First-principles data

- an antiparallel bilayer of CdI2-type ZnBr2 on ZrS2 sliding from AbC AcB to AbC BaC stacking, sites lettered from the bottom, anions in capitals, strained to a common lattice: r²SCAN+rVV10 (remark: not checked against measurements) sliding barrier (out of AbC AcB stacking) 16.35 meV per unit cell, sliding barrier per area (out of AbC AcB stacking) 1.383 meV/Å², sliding barrier (out of AbC BaC stacking) 7.07 meV per unit cell